r²SCAN+rVV10 gives an orthorhombic SnS(100)/cubic CdTe(110) stack a work of separation per unit area of 0.247 J/m², a minimum interfacial distance of 3.52 Å and an interfacial dipole of -0.129 eV.